Relaxed structures from a DFT study of interstitial Zn at the P core of the 30° Shockley partial in AlP (F-43m)

They can include metastable forms and reference structures, such as a clean host or a free molecule. Learned potentials proposed many of the starting structures, and made any amorphous part.

The defect in the dipole's cell (Al288P288Zn, charge -2), relaxed in r2SCAN:
577
Lattice="20.7067 -18.9869 0.9243 19.6401 18.9869 -0.847 0 0 15.4947" pbc="T T T"
P 12.065 9.082 -0.36
Al 27.75 9.9 -0.301
P 16.601 5.924 -0.198
P 23.328 5.924 -0.169
Al 18.842 6.709 -0.166
Al 25.557 6.716 -0.223
P 18.82 9.081 -0.178
P 25.527 9.085 -0.224
Al 14.317 9.866 -0.244
Al 21.059 9.872 -0.172
P 14.342 12.242 -0.219
Al 23.304 13.041 -0.163
Al 16.662 3.551 -0.133
Al 23.396 3.554 -0.115
P 21.066 12.244 -0.136
Al 16.593 13.03 -0.144
P 16.65 15.402 -0.055
P 23.343 15.413 -0.086
Al 14.601 0.398 0.027
Al 21.296 0.392 0.022
Al 18.9 16.208 -0.03
P 12.377 -0.404 0.089
Al 12.51 -2.784 0.246
Al 25.947 -2.757 0.217
Zn 9.344 -0.67 0.298
P 28.295 -6.704 0.373
Al 10.332 -5.969 0.431
P 10.297 -3.6 0.419
P 30.558 -3.471 0.363
Al 30.54 -5.867 0.461
P 8.097 -6.729 0.581
Al 5.939 -2.764 0.717
Al 32.827 -2.72 0.797
P 6.087 -0.386 0.886
Al 3.871 0.406 0.934
P 39.764 -0.404 1.043
Al 37.559 0.401 1.099
P 32.994 -0.364 1.183
P 4.096 2.777 1.175
Al 6.379 3.526 1.265
P 6.425 5.912 1.341
Al 33.31 3.618 1.421
P 33.352 5.979 1.458
Al 8.685 6.676 1.506
P 11.023 2.714 1.63
P 31.083 2.925 1.573
Al 28.885 6.771 1.599
P 28.871 9.127 1.616
Al 10.94 9.897 1.555
Al 13.266 3.541 1.73
P 13.215 5.918 1.652
P 26.675 5.933 1.708
Al 15.463 6.706 1.727
P 15.45 9.081 1.704
Al 24.409 9.871 1.723
P 29 -0.418 1.849
P 17.807 2.767 1.82
P 24.514 2.762 1.827
Al 20.038 3.553 1.833
Al 26.734 3.56 1.761
P 19.973 5.923 1.777
Al 22.206 6.711 1.767
P 22.176 9.08 1.76
Al 17.695 9.869 1.757
P 17.711 12.242 1.793
P 24.402 12.236 1.76
Al 19.954 13.037 1.811
Al 24.649 0.393 1.937
P 20.003 15.408 1.894
Al 22.247 16.217 1.876
P 15.742 -0.397 1.97
P 22.428 -0.403 1.967
Al 17.953 0.398 1.951
P 18.08 -16.211 2.135
Al 20.316 -15.412 2.103
P 20.331 -3.555 2.1
Al 15.846 -2.766 2.106
Al 22.564 -2.77 2.106
Al 11.367 0.4 2.111
P 20.387 -13.038 2.174
Al 15.938 -12.231 2.226
Al 22.631 -12.25 2.187
P 15.943 -9.864 2.247
P 22.654 -9.875 2.207
Al 18.174 -9.079 2.205
P 18.154 -6.71 2.184
P 24.893 -6.722 2.22
Al 13.677 -5.936 2.242
Al 20.386 -5.925 2.17
P 13.634 -3.57 2.178
P 27.094 -3.557 2.192
Al 29.333 -2.731 2.23
Al 31.056 0.65 2.173
Al 11.473 -9.106 2.346
Al 24.902 -9.098 2.256
P 11.461 -6.752 2.345
Al 27.137 -5.928 2.287
P 29.409 -9.914 2.384
P 31.666 -6.696 2.428
Al 6.989 -5.956 2.547
Al 9.246 -2.914 2.475
P 9.285 -0.577 2.519
Al 33.925 -5.936 2.632
P 6.996 -3.6 2.632
P 33.976 -3.562 2.718
Al 36.246 -2.78 2.813
P 2.734 -0.394 2.851
Al 0.528 0.407 2.916
Al 7.188 0.376 2.932
P 36.446 -0.412 3.014
Al 34.23 0.365 3.11
P 7.525 2.733 3.211
P 34.385 2.757 3.322
Al 32.238 6.761 3.409
Al 9.822 3.453 3.518
Al 30.031 3.689 3.545
P 9.817 5.859 3.471
P 29.993 6.038 3.531
P 12.066 9.083 3.514
Al 12.06 6.691 3.569
Al 25.556 6.719 3.649
P 25.526 9.084 3.649
Al 14.316 9.871 3.631
Al 27.752 9.891 3.572
P 14.436 2.763 3.695
P 27.854 2.764 3.689
Al 16.668 3.557 3.742
P 16.606 5.927 3.677
P 23.328 5.923 3.703
Al 18.845 6.711 3.709
P 18.822 9.081 3.695
Al 21.06 9.873 3.702
P 14.337 12.25 3.656
P 21.066 12.242 3.738
Al 16.589 13.034 3.732
Al 23.302 13.042 3.714
Al 27.964 0.376 3.821
P 21.166 2.761 3.78
Al 23.39 3.553 3.756
P 16.642 15.407 3.824
P 23.34 15.409 3.79
Al 18.894 16.211 3.844
P 19.079 -0.396 3.902
P 25.743 -0.403 3.902
Al 14.665 0.399 3.919
Al 21.297 0.392 3.889
P 21.426 -16.205 4.029
Al 23.683 -15.416 4.045
P 16.974 -3.554 4.05
Al 19.197 -2.764 4.024
P 12.499 -0.423 4.014
Al 16.966 -15.42 4.085
P 17.038 -13.043 4.149
P 23.751 -13.04 4.121
Al 19.271 -12.249 4.117
P 19.29 -9.874 4.139
Al 21.529 -9.087 4.14
P 21.514 -6.715 4.115
Al 17.027 -5.922 4.118
Al 23.756 -5.933 4.142
P 23.702 -3.562 4.064
Al 12.53 -2.795 4.132
Al 25.94 -2.764 4.098
Al 26.012 -12.276 4.2
P 26.037 -9.889 4.204
Al 14.823 -9.079 4.191
P 14.801 -6.714 4.175
P 28.297 -6.702 4.246
P 30.568 -3.461 4.232
P 12.596 -9.869 4.273
Al 28.287 -9.095 4.3
Al 10.36 -6.02 4.32
Al 30.542 -5.863 4.333
P 10.37 -3.695 4.354
P 8.108 -6.743 4.457
Al 5.934 -2.748 4.611
Al 32.859 -2.749 4.66
P 6.013 -0.387 4.823
Al 3.836 0.408 4.816
Al 31.116 0.65 4.765
P 39.742 -0.399 4.915
Al 37.528 0.399 4.982
P 33.178 -0.427 5.077
P 4.091 2.78 5.053
Al 6.386 3.508 5.156
P 6.426 5.901 5.22
Al 33.332 3.624 5.281
P 33.359 5.983 5.326
Al 8.684 6.675 5.379
Al 10.939 9.897 5.428
P 11.026 2.698 5.498
P 31.123 2.906 5.459
P 13.216 5.913 5.524
Al 28.881 6.776 5.485
P 28.871 9.128 5.497
Al 13.255 3.531 5.601
Al 26.725 3.562 5.613
P 26.672 5.934 5.579
Al 15.46 6.704 5.6
Al 22.208 6.711 5.641
P 15.449 9.08 5.576
P 22.177 9.079 5.634
Al 17.694 9.867 5.63
Al 24.41 9.871 5.597
P 24.404 12.234 5.633
P 9.147 -0.569 5.746
P 17.813 2.768 5.696
P 24.507 2.763 5.697
Al 20.042 3.554 5.709
P 19.975 5.923 5.651
P 17.71 12.239 5.664
Al 19.952 13.035 5.683
Al 22.24 16.216 5.744
P 22.408 -0.405 5.844
P 29.177 -0.353 5.756
Al 17.974 0.401 5.838
Al 24.621 0.393 5.817
P 19.998 15.405 5.764
P 15.773 -0.397 5.869
Al 11.237 0.328 5.892
P 18.07 -16.212 6.008
Al 20.31 -15.413 5.974
P 20.385 -13.038 6.046
Al 20.385 -5.925 6.044
P 20.327 -3.556 5.974
Al 15.857 -2.766 5.988
Al 22.559 -2.771 5.98
Al 15.943 -12.228 6.098
Al 22.631 -12.249 6.059
P 15.944 -9.862 6.12
P 22.656 -9.873 6.079
Al 18.174 -9.078 6.078
Al 24.905 -9.093 6.127
P 18.152 -6.71 6.057
P 24.901 -6.715 6.093
Al 13.682 -5.937 6.123
P 13.652 -3.574 6.068
P 27.118 -3.537 6.064
Al 29.363 -2.695 6.104
Al 11.478 -9.12 6.234
P 11.476 -6.776 6.242
Al 27.147 -5.914 6.159
P 29.408 -9.914 6.258
P 31.663 -6.696 6.301
Al 9.226 -2.796 6.262
Al 6.993 -5.95 6.415
Al 33.922 -5.935 6.514
P 7.004 -3.604 6.503
P 33.965 -3.561 6.613
Al 36.232 -2.772 6.694
P 2.703 -0.395 6.726
Al 7.312 0.319 6.803
Al 0.512 0.41 6.786
P 36.409 -0.401 6.916
Al 34.194 0.419 7.039
P 7.536 2.708 7.096
P 34.387 2.791 7.207
P 9.819 5.859 7.342
Al 32.239 6.742 7.285
Al 9.82 3.45 7.372
Al 30.006 3.639 7.396
P 29.999 5.998 7.397
Al 12.059 6.691 7.437
P 12.066 9.083 7.387
Al 27.751 9.897 7.446
P 16.604 5.925 7.55
Al 25.557 6.714 7.525
P 25.528 9.081 7.523
Al 14.317 9.866 7.503
P 14.341 12.243 7.528
Al 27.982 0.419 7.64
P 14.43 2.761 7.565
P 27.822 2.783 7.554
Al 16.662 3.552 7.614
Al 23.396 3.554 7.633
P 23.328 5.923 7.579
Al 18.843 6.71 7.582
P 18.82 9.081 7.569
Al 21.058 9.872 7.575
P 21.063 12.242 7.611
Al 16.59 13.03 7.603
Al 23.3 13.042 7.581
P 25.764 -0.395 7.75
P 21.171 2.762 7.657
P 16.645 15.401 7.691
P 23.333 15.409 7.66
Al 18.894 16.208 7.714
P 12.422 -0.415 7.834
P 19.089 -0.397 7.789
Al 14.607 0.393 7.772
Al 21.302 0.393 7.774
P 21.42 -16.203 7.901
Al 23.677 -15.413 7.914
P 16.982 -3.558 7.93
P 23.707 -3.558 7.935
Al 19.201 -2.766 7.903
Al 16.973 -15.411 7.963
P 17.039 -13.035 8.025
P 23.749 -13.036 7.995
Al 19.273 -12.245 7.99
P 19.291 -9.871 8.013
Al 21.53 -9.085 8.013
P 21.516 -6.712 7.988
Al 17.029 -5.925 7.996
Al 23.758 -5.929 8.014
Al 12.504 -2.778 7.993
Al 25.947 -2.757 7.965
Al 26.01 -12.273 8.067
P 26.035 -9.887 8.075
Al 14.823 -9.086 8.068
P 14.806 -6.722 8.053
P 28.294 -6.703 8.12
P 30.558 -3.47 8.11
P 12.6 -9.889 8.155
Al 28.285 -9.095 8.172
Al 10.346 -5.976 8.175
Al 30.539 -5.866 8.208
P 10.329 -3.643 8.168
P 8.107 -6.74 8.328
Al 5.93 -2.757 8.465
Al 32.828 -2.72 8.544
P 5.999 -0.392 8.652
Al 3.826 0.413 8.671
P 39.751 -0.404 8.787
Al 37.551 0.402 8.845
P 32.997 -0.364 8.93
P 4.088 2.783 8.922
Al 6.382 3.519 9.007
P 6.423 5.91 9.089
Al 33.311 3.617 9.17
P 33.353 5.978 9.21
Al 8.683 6.678 9.246
P 31.083 2.924 9.321
Al 28.886 6.768 9.347
Al 10.94 9.898 9.301
P 11.025 2.712 9.364
P 13.216 5.916 9.397
P 28.872 9.123 9.364
Al 13.255 3.535 9.469
Al 26.734 3.559 9.509
P 19.972 5.922 9.524
P 26.675 5.931 9.455
Al 15.46 6.705 9.473
Al 22.205 6.71 9.515
P 15.449 9.081 9.451
P 22.175 9.078 9.507
Al 17.694 9.868 9.504
Al 24.408 9.869 9.467
P 17.707 12.24 9.54
P 24.401 12.232 9.503
P 29.001 -0.417 9.597
P 17.807 2.766 9.568
P 24.514 2.762 9.575
Al 20.037 3.552 9.581
Al 19.949 13.035 9.555
P 19.992 15.406 9.64
Al 22.232 16.216 9.611
P 9.136 -0.543 9.704
P 15.745 -0.397 9.723
P 22.43 -0.403 9.72
Al 11.226 0.347 9.732
Al 17.952 0.398 9.705
Al 24.65 0.393 9.686
Al 20.311 -15.41 9.848
P 18.075 -16.21 9.882
P 20.386 -13.036 9.92
Al 22.63 -12.248 9.931
P 18.155 -6.711 9.934
Al 20.388 -5.925 9.919
P 13.641 -3.572 9.925
P 20.333 -3.556 9.851
P 27.094 -3.557 9.939
Al 15.848 -2.765 9.856
Al 22.565 -2.77 9.855
Al 31.058 0.649 9.921
Al 15.938 -12.232 9.976
P 15.944 -9.865 9.998
P 22.654 -9.874 9.953
Al 18.175 -9.08 9.954
Al 24.902 -9.096 9.999
P 24.893 -6.721 9.966
Al 13.678 -5.935 9.991
Al 27.138 -5.928 10.033
Al 29.334 -2.731 9.977
P 29.408 -9.912 10.131
Al 11.475 -9.111 10.098
P 11.467 -6.762 10.095
Al 9.21 -2.792 10.091
P 31.665 -6.695 10.175
Al 6.989 -5.955 10.28
Al 33.925 -5.935 10.38
P 6.998 -3.609 10.364
P 33.976 -3.562 10.466
Al 36.246 -2.779 10.562
P 2.696 -0.393 10.593
Al 7.234 0.358 10.586
Al 0.502 0.409 10.664
P 36.448 -0.412 10.766
Al 34.232 0.364 10.86
P 7.519 2.725 10.958
P 34.385 2.756 11.072
Al 9.809 3.455 11.226
P 9.815 5.861 11.214
Al 32.237 6.764 11.161
Al 30.032 3.689 11.293
P 29.993 6.038 11.281
Al 12.059 6.691 11.308
P 12.066 9.083 11.26
Al 27.752 9.889 11.316
P 14.428 2.761 11.437
P 27.855 2.764 11.437
P 16.602 5.923 11.423
Al 25.556 6.718 11.396
P 18.819 9.079 11.442
P 25.525 9.084 11.395
Al 14.316 9.871 11.377
Al 21.058 9.869 11.448
P 14.337 12.25 11.404
P 21.165 2.76 11.528
Al 16.663 3.552 11.487
Al 23.389 3.552 11.504
P 23.327 5.922 11.451
Al 18.842 6.708 11.455
P 21.061 12.239 11.483
Al 16.589 13.034 11.48
Al 23.296 13.035 11.451
P 23.321 15.404 11.529
Al 14.614 0.394 11.641
Al 21.295 0.391 11.64
Al 27.966 0.377 11.569
P 16.642 15.407 11.574
Al 18.894 16.211 11.593
P 12.426 -0.422 11.676
P 19.075 -0.397 11.656
P 25.745 -0.403 11.65
P 21.419 -16.203 11.776
Al 16.966 -15.421 11.833
Al 23.675 -15.41 11.782
P 16.973 -3.554 11.802
P 23.704 -3.563 11.812
Al 19.196 -2.765 11.774
Al 25.941 -2.764 11.846
P 17.039 -13.043 11.898
P 23.748 -13.034 11.868
Al 26.007 -12.266 11.936
Al 19.272 -12.249 11.865
P 19.292 -9.875 11.888
P 26.035 -9.882 11.949
Al 14.823 -9.078 11.942
Al 21.53 -9.088 11.888
P 14.801 -6.713 11.926
P 21.516 -6.716 11.864
Al 17.027 -5.922 11.868
Al 23.757 -5.933 11.89
Al 12.516 -2.785 11.856
P 12.596 -9.865 12.029
Al 28.287 -9.093 12.046
P 28.297 -6.701 11.994
Al 10.345 -5.994 12.038
P 10.334 -3.655 11.995
P 30.568 -3.461 11.98
Al 30.542 -5.862 12.08
P 8.103 -6.745 12.197
Al 5.911 -2.776 12.313
Al 32.86 -2.749 12.408
P 5.973 -0.4 12.462
Al 3.804 0.421 12.535
Al 31.118 0.65 12.514
P 39.744 -0.399 12.675
Al 37.529 0.398 12.737
P 33.179 -0.427 12.827
P 4.086 2.786 12.794
Al 6.373 3.543 12.865
Al 33.333 3.623 13.03
P 6.42 5.923 12.962
P 33.36 5.983 13.075
Al 8.684 6.678 13.12
P 11.017 2.718 13.232
P 31.124 2.906 13.207
Al 28.881 6.78 13.233
P 28.869 9.134 13.245
Al 10.94 9.898 13.175
Al 13.26 3.538 13.341
P 13.213 5.916 13.27
P 26.672 5.936 13.326
Al 15.46 6.704 13.346
P 15.449 9.08 13.323
Al 24.407 9.866 13.342
P 17.806 2.765 13.443
P 24.507 2.763 13.444
Al 26.725 3.564 13.36
P 19.971 5.92 13.398
Al 22.205 6.708 13.388
P 22.174 9.077 13.381
Al 17.695 9.867 13.377
P 17.711 12.239 13.412
P 24.394 12.23 13.377
Al 19.954 13.035 13.43
P 29.179 -0.353 13.504
Al 20.038 3.55 13.456
P 20.003 15.407 13.513
Al 22.245 16.216 13.491
P 9.13 -0.569 13.571
P 15.732 -0.396 13.601
P 22.409 -0.406 13.592
Al 11.283 0.375 13.562
Al 17.948 0.397 13.58
Al 24.622 0.393 13.565
Al 20.309 -15.413 13.723
P 20.328 -3.557 13.722
Al 15.845 -2.764 13.731
Al 22.56 -2.772 13.729
P 18.07 -16.212 13.757
P 20.386 -13.038 13.795
Al 15.944 -12.229 13.847
Al 22.631 -12.249 13.807
P 22.657 -9.873 13.828
Al 18.176 -9.079 13.826
P 18.154 -6.71 13.805
P 24.901 -6.714 13.841
Al 20.386 -5.926 13.792
P 13.63 -3.564 13.804
P 27.119 -3.536 13.812
P 15.946 -9.862 13.868
Al 24.905 -9.092 13.875
Al 13.676 -5.931 13.867
Al 27.148 -5.914 13.907
Al 9.198 -2.91 13.911
Al 29.363 -2.695 13.851
P 29.409 -9.913 14.006
Al 11.471 -9.097 13.979
P 11.457 -6.74 13.979
P 31.664 -6.696 14.049
Al 6.982 -5.969 14.15
P 6.975 -3.614 14.226
Al 33.922 -5.935 14.262
P 33.966 -3.561 14.362
Al 36.234 -2.772 14.444
Al 7.111 0.412 14.376
P 2.735 -0.394 14.481
Al 0.53 0.407 14.541
P 36.411 -0.402 14.669
Al 34.196 0.418 14.789
P 7.517 2.736 14.816
P 34.388 2.79 14.955
Al 32.237 6.749 15.029
Al 9.82 3.455 15.113
Al 30.006 3.641 15.143
P 9.815 5.857 15.091
P 29.998 6.001 15.144
Al 12.061 6.69 15.186
P 14.422 2.762 15.313
P 27.822 2.785 15.301
Al 27.983 0.42 15.387
P 21.17 2.761 15.403
P 19.079 -0.398 15.527
P 25.765 -0.395 15.497
P 21.424 -16.205 15.649
Al 19.196 -2.766 15.647
Al 16.975 -15.412 15.712
Al 23.679 -15.414 15.662
P 23.75 -13.038 15.744
Al 19.274 -12.246 15.739
P 21.517 -6.713 15.736
Al 17.027 -5.925 15.74
P 16.973 -3.556 15.672
P 23.708 -3.558 15.683
P 17.041 -13.036 15.772
Al 26.007 -12.267 15.817
P 19.293 -9.872 15.761
P 26.034 -9.884 15.824
Al 14.822 -9.083 15.813
Al 21.531 -9.086 15.761
P 14.801 -6.718 15.796
Al 23.759 -5.93 15.762
P 12.596 -9.878 15.895
Al 28.286 -9.095 15.92
